First-principles data

Formula	Space group	Case	Method	Remark	Result
Sc₂Be₂C₂S(101̄0)	P6₃/mmc	-	r²SCAN	-	surface energy 1.14 J/m²
ZnW2O5	P21	-	r²SCAN	-	volume 11.3 Å³ per atom
Cu2ZnO4	Fd-3m	-	r2SCAN+U	-	net moment 0.57 μB per atom
TaFe6P4	P-6m2	-	r²SCAN	-	calculated band gap 0.00 eV
bismuth tin oxide Bi₂SnO₆	P1̄	-	r²SCAN	-	energy of formation -1.33 eV per atom
Pt₃Zn₅Sn₂ intermetallic	R3̄m	-	r²SCAN	-	density 10.82 g/cm³; energy above competing phases 38 meV/atom; cohesive energy 3.54 eV/atom; states at Fermi level 0.35 per eV per atom
calcium scandium aluminum antimonide Ca₃ScAlSb₄	R3c	NM calculation	r²SCAN	-	energy of formation -0.99 eV per atom
NiN₂O₂F₄	Pnnm	-	r2SCAN+rVV10	the magnetic order is undecided	largest atomic moment 1.68 μB; magnetisation 0.23 T; lead of parallel spins over the best other order 0.0 meV per magnetic atom